First-principles data

We ran r2SCAN+rVV10 on Mg3TeSe2 (Immm, No. 71) and found that its change of the mean refractive index with pressure is 0.39 10⁻³ per GPa, its largest stress-optic coefficient is 7.09 per TPa, its largest acousto-optic figure of merit for longitudinal sound is 0.90 10⁻¹⁵ s³/kg and its largest Brillouin figure n⁷p²/ρv is 23.6 10⁻⁹ m² s/kg.
When DyAlCO (R-3m) is calculated with r2SCAN+rVV10, the change of the mean refractive index with pressure is -1.98 10⁻³ per GPa, the largest stress-optic coefficient is 10.34 per TPa, the largest acousto-optic figure of merit for longitudinal sound is 4.46 10⁻¹⁵ s³/kg and the largest Brillouin figure n⁷p²/ρv is 27.7 10⁻⁹ m² s/kg.